Simulation summary

| Formula | System | Method | Remark | Result |
|---|---|---|---|---|
| amorphous Ga-Zn oxide (Ga:Zn = 2:1) | defect-free, quenched sample 4 | HSE06 ΔSCF on r2SCAN geometries | such values missed their lab check; a learned potential made the glass | change in the mean core-level separation E$_{b}$(O 1s) − E$_{b}$(Ga 2p) compared with the β-Ga$_{2}$O$_{3}$ crystal -0.08 eV; change in the site-averaged binding-energy spacing ΔE$_{B}$(O 1s − Zn 2p) on going from crystalline ZnO to the sample -0.10 eV |
| a-In–Ga–Zn–O with cation ratio In:Ga:Zn = 2:3:1 | no defects introduced | LAK ΔSCF on r2SCAN geometries | such values missed their lab check; a learned potential made the glass | change in the average O 1s minus Ga 2p core-level binding-energy separation with respect to crystalline β-Ga$_{2}$O$_{3}$, mean over 8 quenched samples -0.23 eV; minimum over 8 quenched samples of the shift in mean BE(O 1s) − BE(Ga 2p) from crystalline β-Ga$_{2}$O$_{3}$ -0.35 eV; Δ(mean ΔBE O 1s − Ga 2p) vs crystalline β-Ga$_{2}$O$_{3}$, highest among 8 quenched samples -0.15 eV; 1σ spread of the change in the mean binding energy difference (O 1s − Ga 2p) across 8 quenched samples 0.06 eV; change in the average core-level binding-energy difference O 1s minus In 3d from crystalline In$_{2}$O$_{3}$, average of 8 quenched samples 0.19 eV; ΔΔE_B(O 1s − In 3d), atom-averaged, relative to crystalline In$_{2}$O$_{3}$, lowest of 8 quenched samples 0.04 eV |